First-principles data

MoCl5 on the clean rutile TiO2(110) surface, molecular adsorption, coverage 0.87 nm⁻² by HSE06-D3//r2SCAN+rVV10 (remark: not checked against measurements; depends on the slab's thickness; at best metastable, as a reacted form is lower in r2SCAN+rVV10) → energy of adsorption, negative when adsorption is favorable -1.29 eV
Ti(OiPr)4 adsorbed on W(110), with half a layer of O in threefold hollows (2×1), molecular adsorption, coverage 0.59 nm⁻² by vdW-DF2 (remark: not checked against measurements) → energy of adsorption, negative when adsorption is favorable -1.47 eV